DFT results

1. RbOsF<sub>6</sub> (No. 166), keeping the CsOsF<sub>6</sub> lattice: HSE06 (remark: doubtful: two programs disagree under PBEsol) average distance from the Rb site to its 12 nearest neighbors 3.293 Å